Calculated properties

MoF6 + Si2Cl6 → Mo(SiCl3)F5 + SiCl3F (silylation, gas phase); ωB97X-D3(BJ); distance between the Mo and F atoms of the reacting bond in the first reactant 1.82 Å; BO_Mayer(Mo–F) of the reacting bond in reactant 1 0.97; atomic charge of Mo in the first reactant from Hirshfeld population analysis 1.15 e; reacting Si–Si bond distance in reactant 2 2.31 Å; Mayer bond order of the reactive silicon–silicon bond in reactant 2 0.90; Hirshfeld stockholder charge on the Si atom where the second reactant reacts 0.24 e